| Crystal | Symmetry | Case | lab value | Theory | Remark | Result |
|---|---|---|---|---|---|---|
| TiMo₃S₆Se₂ | Pmm2, #25 | neutral selenium-site vacancy (VSe), 48-atom supercell | - | HSE12 | - | DOS within ~0.4 eV of E_F 0.161 states/eV per atom |
| TiMnRhGe(110) | F-43m, #216 | d_slab = 12.6 Å | - | BLYP | doubtful: it includes the strain energy of another functional's geometry | specific surface energy 1.18 J/m^2 |
| W3Ge | Pm-3n | - | - | HSE06 hybrid DFT | - | DOS within ~0.4 eV of E_F 0.375 states/eV per atom |
| Cu₂HgGeSSe₃ | Cm, #8 | - | - | PET-MAD-S 1.6 (machine-learned potential) | - | average volume per atom 22.4 Å3/atom |
| Fe₉Al₂Ga | Immm, #71 | - | - | DFT (PBEsol) | - | formation energy per atom -0.17 eV atom⁻¹ |
| PtAu₂Zn | P4mm, #99 | - | - | DFT-LDA | - | stiffness matrix element C33 216.8 GPa; stiffness matrix element C44 71.23 GPa; isotropic Poisson ratio (VRH) 0.399 |
| HfTi2Co2Li3 | Ama2 | - | - | r2SCAN meta-GGA | - | average volume per atom 15.3 Å3/atom |
| Ba₂YMoO₆(110) | Fm-3m, #225 | d_slab = 8.8 Å | - | DFT-LDA | - | electron work function 2.81 eV |
| ZnCd₃Hg₆S₂Te₈ | Cm, #8 | - | - | PET-OMat-S (machine-learned potential) | - | v_t (polycrystal) 1.501 km s⁻¹; Debye temperature from elastic wave velocities 154.8 K |
| SnGe₃Se₃Te(010) | Cm, #8 | d_slab = 6.1 Å | - | r2SCAN meta-GGA | - | specific surface energy 0.34 J/m^2 |
| Y₆IrO₁₂ | R-3, #148 | - | - | PBEsol+SOC | doubtful | maximum site-projected spin moment 1.294 μ_B; largest orbital moment magnitude on any atom 0.122 μ_B |
| HfTiS4 | Imma | - | - | mBJ | - | hole effective mass m_h* harmonically averaged over directions 0.472 m_0 |
| Pb₃SnSSe₃ | Pmm2, #25 | neutral lead-site vacancy (VPb) (site 1 of 3), 32-atom simulation cell, with respect to the elemental phases | - | MACE-MPA-0 (machine-learned potential) | - | formation energy 1.22 eV |
| rock-salt YN | Fm-3m | Ce substituting for Y, 1 in 16 | - | r2SCAN meta-GGA | doubtful | net spin magnetization integrated over the cell 0.333 μ_B; maximum site-projected spin moment 0.278 μ_B |
| chalcopyrite AgInSe2 | I-42d | Ca substituting for Ag, 1 in 8 | undoped AgInSe2 (chalcopyrite, I-42d): band gap = 1.24 eV (300 K) | HSE06 hybrid DFT | - | theoretical largest energy gap near the Fermi level 0.918 eV; theoretical HOMO-LUMO energy gap ΔE_HL 0.000 eV |
| Cu2ZnI4 | I-42m | (101) surface, 10.6 Å film | - | HSE06 hybrid DFT | - | mean NN distance 2.574 angstrom; separation of the film's two opposite outermost atomic planes 9.682 angstrom; minimum interatomic distance 2.534 angstrom |
| Sc₃BC₃ | - | (110) slab, ~12 Å thick, indexed on the ordered crystal's axes, outermost Sc replaced by Hf | - | HSE06 hybrid DFT | - | electron work function 3.52 eV |
| Y₂Pd₆B | Fm-3m, #225 | neutral yttrium-site vacancy (VY), 36-atom simulation cell, with respect to the elemental phases | - | r2SCAN meta-GGA | - | formation energy 2.83 eV |
| In₃FeIr₄O₁₄ | R-3m, #166 | - | - | HSE06 hybrid DFT | doubtful | theoretical band gap E_g 0.00 eV |
| La₃Pt₂Cu₄ | - | (001) slab, film thickness ca. 8 Å, Miller–Bravais indices {10-11} in the hexagonal parent, Ni substitution at the outermost Cu positions | - | MVS | - | DOS within ~0.2 eV of E_F 0.445 states/eV per atom |
| TiMo₂NbC₄ | C2/m, #12 | - | - | DFT (PBEsol) | - | incompressibility 326 GPa |
| orthorhombic zinc germanium nitride | Pna2₁, #33 | vanadium replacing germanium, substituted fraction x = 1/8 | - | HSE06 hybrid DFT | doubtful: it includes the strain energy of another functional's geometry | substitution energy E_sub -1.38 eV |
| Hf₃Se₄Te₂ | C2/m, #12 | - | - | optB88-vdW | doubtful: it includes the strain energy of another functional's geometry | formation energy per atom -1.26 eV atom⁻¹ |
| CaSn₂P₂ | R-3m, #166 | - | - | r2SCAN+rVV10 | - | reflectance R at λ = 589 nm 42.97 %; k (589 nm) 1.456; n(193 nm) 0.650; k (193 nm) 2.143 |
| BaSc2Te4 | Cmcm | Cd substituting for Sc, 1 in 8 | - | r2SCAN+rVV10 | - | substitution energy E_sub 3.34 eV |
| In4Al2PAs5 | P3m1 | neutral As vacancy (site 2 of 5), 36-atom cell | - | HSE06 hybrid DFT | doubtful | net spin magnetization integrated over the cell 1 μ_B |
| Zr₄N₃(100) | I4/mmm, #139 | d_slab = 6.8 Å | - | r2SCAN+D3(BJ) | - | electron work function 2.62 eV |
| Hf₄Zr₃C₂N₅ | Cm, #8 | - | - | r2SCAN+D3(BJ) | - | DOS within ~0.4 eV of E_F 0.263 states/eV per atom |
| CdGa₂SnO₆(001) | C2/c, #15 | d_slab = 8.3 Å | - | DFT-LDA | - | ionisation energy 6.48 eV |
| TiBiAl₂O₆ | R3, #146 | neutral lithium interstitial (Liᵢ), 40-atom supercell | - | DFT-LDA | doubtful: the run may have ended in a false, metastable or unconverged electronic or spin state | DOS within ~0.4 eV of E_F 0.434 states/eV per atom; spin polarization near E_F 60.01 %; net spin magnetization integrated over the cell 3.798 μ_B; maximum site-projected spin moment 1.020 μ_B |
| Mg2GaAl2 | P2/m | (100) surface, 13.0 Å film | - | r2SCAN meta-GGA | - | electron work function 3.71 eV |
| Cr2TiNbN4 | P1 | S substituting for N (site 5 of 8), 1 in 16 | - | DFT (PBEsol) | - | substitution energy E_sub 1.84 eV |